r2SCAN+SOC run on Hf2AsP [R3m], (11-20) surface, 9.1 Å film finished: density of states within about 0.2 eV of the Fermi energy = 0.416 states/eV per atom